Simulation summary

compound & symmetry & system & theory & remark & computed electronic band gap [eV] \\
\hline
Cu$_{2}$RhMg & P4/mmm, no. 123 & - & PBEsol & - & 0.00 \\
ZnHgSTe & I2$_{1}$2$_{1}$2$_{1}$, no. 24 & -0.75% uniaxial deformation along [001] & vdW-DF3-opt2 & doubtful: the gap is so narrow that the bands may be crossed or inverted & 0.13 \\